A surface Mg atom (bonded to 4 O, and to 2 F of the adsorbate; level with the adsorbate-free surface's top heavy atom; one of 2 alike) beside reacted hexafluorobutadiene (split into C4F5 (on Mg and O) and F (on Mg)) on bare MgO(100) (coverage 0.71 per nm²) was studied in r2SCAN ΔSCF on r2SCAN+rVV10 geometries (remark: its lab check passed, but had no case like this; other products may be lower), where its ΔE_B(Mg 2p3/2) relative to the substrate line equals 1.05 eV, its Mg 2p3/2 initial-state shift vs. the substrate line equals 0.76 eV and its relaxation contribution to the Mg 2p3/2 chemical shift with respect to the substrate peak equals 0.29 eV.